DFT results

Crystal & Case & Theory & Remark & C_Q (e²qQ/h) of ¹⁷O [MHz] \\
\hline
amorphous InGaZnO4 (cooled at 3 K/ps) & O atom (bonded to 1 In, 1 Ga and 1 Zn; 2.75 Å from the defect) at an O vacancy holding two H (charge 0; as two H on metals; the missing O was bonded to 2 In, 1 Ga and 1 Zn; nearest metals Ga at 1.7 Å, Zn at 2.0 Å, In at 2.2 Å, In at 2.6 Å and Zn at 3.3 Å) & LAK on r2SCAN geometries & such values missed their lab check; a learned potential made the glass & 5.34 \\